| formula | symmetry | case | theory | remark | result |
|---|---|---|---|---|---|
| NbRbI4Cl2 | P-1, no. 2 | - | DFT (PBEsol) | - | mean atomic volume 34.9 Å^3/atom |
| V2MgCl6 | C2/m, no. 12 | nanosheet, number of layers: 1 | HSE06+D3(BJ) | not the ground state; doubtful: it includes the strain energy of another functional's geometry | formation enthalpy -1.87 eV atom⁻¹ |
| Zn2Ca3Ge4 | C2/m, no. 12 | (010) facet, thickness t = 8.4 Å | hybrid DFT (HSE06) | doubtful: it includes the strain energy of another functional's geometry | E_surf 0.82 J m-2 |
| FeZn2Al6 | P31m | Li substituting for Zn, 1 in 12 | hybrid DFT (HSE06) | - | substitutional energy 0.28 eV |
| InAuPd2Sc4 | R-3m, no. 166 | (11-20) facet, thickness t = 4.7 Å | DFT (PBEsol) | - | density of states within about 0.2 eV of the Fermi energy 0.931 states/eV per atom |
| Hg3BeSe2Te2 | Pmm2, no. 25 | neutral Hg antisite on the Te site (next to 4 Hg), 32-site supercell | TASK | - | calculated largest energy gap near the Fermi level 0.941 eV; calculated E_LUMO − E_HOMO 0.941 eV |
| BiCu2Sc2 | P4/mbm, no. 127 | (101) facet, thickness t = 8.4 Å | DFT (PBEsol) | - | WF 3.37 eV |
| Tl2O | R-3m | neutral Tl vacancy (site 1 of 2), 24-atom cell | rVV10 | doubtful: the moment doesn't fit the electron count, so bands are partly filled on this k-mesh | net magnetic moment of the simulation cell (spin only) 0.852 Bohr magnetons; largest atomic spin magnetic moment 0.147 Bohr magnetons |
| AlLa3MgS7 | P63, no. 173 | Cl at the S position (site 3 of 3), 1 out of 14 | hybrid DFT (HSE06) | doubtful: it includes the strain energy of another functional's geometry | substitutional energy 1.12 eV |
| ZrSc2Mg | P4/mmm, no. 123 | W at the Zr position, 1 out of 8 | DFT (r2SCAN) | - | density of states within about 0.4 eV of the Fermi energy 0.986 states/eV per atom |
| Sc6Mg2O | Fm-3m, no. 225 | Li at the Mg position, 1 out of 8 | DFT (PBEsol) | - | substitutional energy 0.85 eV |
| WHfMn2O8 | Cmmm, no. 65 | - | PET-OMat-S (machine-learned potential) | not the ground state | incompressibility 139 GPa |